Task: estimate the vdW-DF-cx result for Nb2W2S6TeSe (Pm, No. 6).
Answer: energy relative to the composition-weighted average of NbWS3Te and NbWS3Se in their Pmm2 forms 1.443 meV per atom